DFT results

C-type Y₂O₃, Hf-Si pair (Hf_Y–Si_Y), most stable geometry for each charge state by DD-r2SCAN (remark: the pair may not be bound; not checked against measurements) => lowest principal value of the elastic dipole (positive if it expands the crystal) (charge +2, Fermi level at the valence band top) -22.3 eV, middle principal value of the elastic dipole (positive if it expands the crystal) (charge +2, Fermi level at the valence band top) -20.3 eV, highest principal value of the elastic dipole (positive if it expands the crystal) (charge +2, Fermi level at the valence band top) -15.2 eV
4H-SiC (P6₃mc), Al-Si pair (Al_Si–Si_C), most stable geometry for each charge state by r²SCAN (remark: not checked against measurements) => lowest principal value of the elastic dipole (positive if it expands the crystal) (charge +1, Fermi level at the valence band top) 0.3 eV, middle principal value of the elastic dipole (positive if it expands the crystal) (charge +1, Fermi level at the valence band top) 32.7 eV, highest principal value of the elastic dipole (positive if it expands the crystal) (charge +1, Fermi level at the valence band top) 32.7 eV
o-HfO₂ (Pca2₁), La-vacancy pair (La_Hf–V_O), most stable geometry for each charge state by DD-r2SCAN (remark: the supercell may bias an open shell's anisotropy; not checked against measurements) => lowest principal value of the elastic dipole (positive if it expands the crystal) (charge 0) 10.4 eV, middle principal value of the elastic dipole (positive if it expands the crystal) (charge 0) 13.0 eV, highest principal value of the elastic dipole (positive if it expands the crystal) (charge 0) 14.9 eV
wurtzite GaN, S-vacancy pair (S_N–V_Ga), most stable geometry for each charge state by HSE (remark: the spin is unsure; not checked against measurements) => lowest principal value of the elastic dipole (positive if it expands the crystal) (charge +1, Fermi level at the valence band top) 7.1 eV, middle principal value of the elastic dipole (positive if it expands the crystal) (charge +1, Fermi level at the valence band top) 16.2 eV, highest principal value of the elastic dipole (positive if it expands the crystal) (charge +1, Fermi level at the valence band top) 16.2 eV